Calculated properties

Pt2PdIn (P4/mmm)
functional: PBEsol+SOC
phonon energy at 50% accumulation of the 77 K electrical resistivity: 11 meV

Gd2W2O9 (P21/c)
functional: DFT (r2SCAN)
phonon cut-off frequency ν_max: 908 cm⁻¹
centroid of the phonon DOS: 367 cm⁻¹
Debye temperature from the mean phonon frequency: 704 K
largest phonon band gap: 32 cm⁻¹
ZPVE: 68.2 meV/atom
specific isochoric heat capacity cv at T = 298 K: 0.296 J g⁻¹ K⁻¹

dilithium peroxide (Li2O2) (#62), conduction-band electrons
functional: HSE06+SOC
thermoelectric power at 600 K and a carrier density of 1e+18 cm⁻³: -795 uV/K
thermoelectric power at 600 K and a carrier density of 1e+19 cm⁻³: -597 uV/K
thermoelectric power at 600 K and a carrier density of 1e+20 cm⁻³: -398 uV/K
thermoelectric power at 600 K and a carrier density of 1e+21 cm⁻³: -203 uV/K

CdZn3Te4 (P-43m)
functional: r2SCAN+rVV10
specific isochoric heat capacity cv at T = 298 K: 0.236 J g⁻¹ K⁻¹

SrMg5P4 (#164)
functional: DFT (r2SCAN)
electron Fröhlich coupling constant: 1.18
electron polaron binding energy: 45 meV
polaron mass for electrons: 0.63 m_0
Fröhlich α (holes): 1.11
hole polaron stabilization energy: 42 meV
m_pol (holes): 0.52 m_0

SmBS3 (#33)
functional: DFT (r2SCAN)
maximum longitudinal piezoelectric coefficient e33*: 0.34 C/m²
longitudinal d_max: 3.6 pC/N
highest shear-mode piezoelectric charge coefficient: 8.5 pC/N
absolute value of the hydrostatic piezoelectric charge coefficient: 2.3 pC/N
maximum longitudinal piezoelectric voltage coefficient: 32.5 mV m/N
maximum thickness-mode electromechanical coupling coefficient k_t²: 1.0 %

Gd2CuO4 (Cmce)
functional: DFT (r2SCAN)
root-mean-square displacement of oxygen atoms along a at 298 K: 0.103 Å
rms displacement u_rms of O along [010] at T = 298 K: 0.078 Å
rms vibrational amplitude of oxygen in the c direction at 298 K: 0.079 Å

V4AlC3 MAX phase (#194)
functional: DFT (r2SCAN)
cell volume per atom: 10 Å3/atom

PdAl (P213)
functional: DFT (r2SCAN)
averaged Pd self-IFC: 140 N/m
averaged Al self-IFC: 124 N/m

dysprosium diselenide (DySe2) (#129)
functional: DFT (r2SCAN)
ΔHf: -1.8 eV/atom

BaIr2In9 (#191)
functional: DFT (r2SCAN)
superconducting Tc for a Coulomb pseudopotential of 0.10: 0.00 K
superconducting Tc for a Coulomb pseudopotential of 0.16: 0.00 K

ordered Sr0.5Ca0.5O (#123), at 300 K
functional: DFT (r2SCAN)
lattice thermal conductivity: 6.8 W/m·K
κ_lat without phonon-isotope scattering: 6.8 W/m·K
lattice thermal conductivity at a grain size of 100 nm: 4.3 W/m·K
lattice thermal diffusivity (D_lat): 2.9 mm²/s
volumetric heat capacity at constant volume: 2.33 MJ/(m³ K)
specific-heat-weighted anharmonic phonon linewidth in percent of frequency: 6.2

dimanganese arsenide (Mn2As) (#129)
functional: DFT (PBEsol)
plasma energy ħω_p per spin: 1.1 eV
Fermi-level DOS for each spin direction: 0.24 per eV per atom
λep in each spin channel: 0.36
λtr (each spin): 0.36

AgAsO2 (#5), at 300 K
functional: DFT (r2SCAN)
median free path ℓ of the phonons that carry heat: 15 nm
median vg of heat-carrying phonons: 1.8 km s⁻¹
median heat-carrier lifetime: 7.6 ps

KSmGeSe4 (P21)
functional: r2SCAN and r2SCAN+rVV10
ε(0): 10

orpiment (diarsenic trisulfide), conduction-band electrons
functional: r2SCAN+SOC
(PF/τ)_max (300 K): 13 ×10¹⁰ W/(m K² s)
(PF/τ)_max (600 K): 23 ×10¹⁰ W/(m K² s)
(PF/τ)_max (900 K): 31 ×10¹⁰ W/(m K² s)